With GGA-PBEsol, we obtain for Zr₅CuPb₃ in #193 a ρ_ph(300 K) along the highest-conductivity axis, with SOC of 38.49 μΩ·cm, a ratio of the largest to the smallest principal resistivity with spin-orbit coupling (SOC) of 5.83, a phonon contribution to the resistivity at 77 K (Ziman formula, spin-orbit effects included) of 16.23 μΩ·cm, a phonon-limited (1/ρ)(dρ/dT) at T = 300 K (with SOC) of 0.351 % per K, a τ_Drude (300 K, SOC) of 8.6 fs and a Drude plasma frequency ω_p from PBEsol with SOC of 2.57 eV.
Calculations on Hf₃TiIn₂C₂ in #156 with GGA-PBEsol yield a ρ_ph(300 K) along the highest-conductivity axis, with SOC of 9.09 μΩ·cm, a ratio of the largest to the smallest principal resistivity with spin-orbit coupling (SOC) of 5.91, a phonon contribution to the resistivity at 77 K (Ziman formula, spin-orbit effects included) of 1.76 μΩ·cm, a phonon-limited (1/ρ)(dρ/dT) at T = 300 K (with SOC) of 0.393 % per K, a τ_Drude (300 K, SOC) of 26.8 fs and a Drude plasma frequency ω_p from PBEsol with SOC of 3.81 eV.
With GGA-PBEsol, we obtain for ZrRu₃C in #221 a ρ_ph(300 K) along the highest-conductivity axis, with SOC of 10.35 μΩ·cm, a ratio of the largest to the smallest principal resistivity with spin-orbit coupling (SOC) of 1.00, a phonon contribution to the resistivity at 77 K (Ziman formula, spin-orbit effects included) of 1.19 μΩ·cm, a phonon-limited (1/ρ)(dρ/dT) at T = 300 K (with SOC) of 0.382 % per K, a τ_Drude (300 K, SOC) of 25.8 fs and a Drude plasma frequency ω_p from PBEsol with SOC of 4.28 eV.